r²SCAN on HSE06 geometries run on gallium(III) nitride, Ca–B defect pair (Ca_Ga–B_Ga), charge 0, spin 1/2, about Cs symmetry, nucleus: Ga with 4 N at 1.92 to 2.02 Å, 5.25 Å from the atom with the most spin, mean of 2 alike (remark: the isotropic part lacks core polarization; in a test radical the isotropic part was over 25% off the all-electron value) finished: isotropic hf interaction constant a of ⁶⁹Ga = -10.7 MHz, b(⁶⁹Ga) (axial hf term, A∥ = a + 2b) = 0.77 MHz